Computed values

| crystal | case | functional | mean length of its Si-Si bonds to the surface (before the kick) [Å] | Si-H bond length within the group (before the kick) [Å] | total Bader charge of the group (before the kick) [e] |
|---|---|---|---|---|---|
| Si(100)-(2×1) with one OH–H pair on every dimer, OH all on the same side of the row | recoil ejection of SiH from the surface, T = 0 K, supercell area 1.18 nm², outward normal recoil of the whole SiH species, with its Si atom 2.04 Å deeper than the topmost atom and 3 Si–Si bonds to the surface | r2SCAN | 2.37 | 1.49 | -0.04 |